Within PBE+D3(BJ), TaSnS4 in P2/m, monoclinic is found to have a volume of 21.3 Å^3/atom.